{"formula": "isolated slab with 12 metal-atom layers built from bulk ferroelectric Pca21 Hf0.5Zr0.5O2 in the (011) orientation", "case": "Ps along c, interleaved Hf and Zr atomic layers, each surface carrying 3 H2O and the positive one donating 1 H⁺ to the negative one, counts per 37 Å² cell", "xc": "one-shot HSE06 on r2SCAN+rVV10 orbitals and geometries", "remark": "not checked against measurements; rough, as the bare film leaves this phase", "total adsorption energy E_ads of H2O per cell, referenced to the clean film (negative = exothermic) [eV]": -6.554}
{"formula": "a free-standing (011) film of 8 cation layers cut from polar orthorhombic (Pca21) ZrO2", "case": "polar axis c, with 1 × (O replaced by N on the positive face and O replaced by F on the negative face) per 38 Å² cell", "xc": "one-shot HSE06 on r2SCAN+rVV10 orbitals and geometries", "remark": "not checked against measurements; rough, as the bare film leaves this phase", "energy change from the bare film (per pair of charges put on the faces, taking up HF and NH3 and giving off H2O, negative if favorable) [eV]": 1.964}
{"formula": "t-HfO2 (100) slab in vacuum (P42/nmc, 8 cation layers)", "case": "3.6 × 3.6 × 5.2 Å cell setting, surface peroxide formed by adding 1 O per face per 37 Å² cell", "xc": "r2SCAN on r2SCAN+rVV10 geometries", "remark": "not checked against measurements; it may have no barrier to the lower form; rough, as the bare film leaves this phase; only metastable", "E_ads per O bound as peroxide (vs. bare film + O2, negative if favorable) [eV]": 0.912}